Calculated properties

[MACE-MPA-0 (machine-learned potential)] tetragonal AuNiSn (space group #139): wavenumber of the lowest-lying optical phonon at the Brillouin zone centre (negative if imaginary) = 55.91 cm⁻¹
[hybrid DFT (HSE06)] hexagonal Hg2U (space group #191) (remark: doubtful): wavenumber of the lowest-lying optical phonon at the Brillouin zone centre (negative if imaginary) = 50.87 cm⁻¹
[PET-MAD-S 1.6 (machine-learned potential)] Cd2Si2Sb3P (space group C2): wavenumber of the lowest-lying optical phonon at the Brillouin zone centre (negative if imaginary) = 43.34 cm⁻¹
[hybrid DFT (HSE06)] triclinic AlPS2Se2 (space group #1): wavenumber of the lowest-lying optical phonon at the Brillouin zone centre (negative if imaginary) = 72.58 cm⁻¹
[MACE-MPA-0 (machine-learned potential)] tetragonal Ba2GaNbO6 (space group #123), under uniaxial strain of -0.8% in the [100] direction: wavenumber of the lowest-lying optical phonon at the Brillouin zone centre (negative if imaginary) = -83.79 cm⁻¹
[MACE-MPA-0 (machine-learned potential)] monoclinic Au2MnPd6 (space group #12): wavenumber of the lowest-lying optical phonon at the Brillouin zone centre (negative if imaginary) = 60.86 cm⁻¹
[SevenNet-l3i5 (machine-learned potential)] tetragonal AlCa3FO4 (space group #140): wavenumber of the lowest-lying optical phonon at the Brillouin zone centre (negative if imaginary) = -43.92 cm⁻¹
[DFT (PBEsol)] orthorhombic GeSSeSn (space group #59): wavenumber of the lowest-lying optical phonon at the Brillouin zone centre (negative if imaginary) = -102.6 cm⁻¹
[MACE-MPA-0+D3(BJ) (machine-learned potential)] monoclinic Li3O4Sb (space group #12): wavenumber of the lowest-lying optical phonon at the Brillouin zone centre (negative if imaginary) = 201.3 cm⁻¹
[rVV10] monoclinic C2H5N7O4 (space group #14), at p = 0.5 GPa: wavenumber of the lowest-lying optical phonon at the Brillouin zone centre (negative if imaginary) = 44.73 cm⁻¹
[SevenNet-l3i5 (machine-learned potential)] trigonal IrOSr6 (space group #162): wavenumber of the lowest-lying optical phonon at the Brillouin zone centre (negative if imaginary) = 32.65 cm⁻¹
[DFT (r2SCAN)] tetragonal Fe2MgMnN (space group #123) (remark: doubtful: it relaxed to a cell whose proportions differ from the given one's by over 8%): wavenumber of the lowest-lying optical phonon at the Brillouin zone centre (negative if imaginary) = 137.7 cm⁻¹
[HISS] rhombohedral BiCZr6 (space group #148): wavenumber of the lowest-lying optical phonon at the Brillouin zone centre (negative if imaginary) = 61.73 cm⁻¹
[MACE-MPA-0 (machine-learned potential)] rhombohedral Cr4Mo2W (space group #166): wavenumber of the lowest-lying optical phonon at the Brillouin zone centre (negative if imaginary) = 154.1 cm⁻¹
[SevenNet-l3i5 (machine-learned potential)] tetragonal Mg4Sr3Y (space group #123): wavenumber of the lowest-lying optical phonon at the Brillouin zone centre (negative if imaginary) = 46.05 cm⁻¹
[PET-OMat-S (machine-learned potential)] Na6CrS4 (space group P63mc): wavenumber of the lowest-lying optical phonon at the Brillouin zone centre (negative if imaginary) = 37.17 cm⁻¹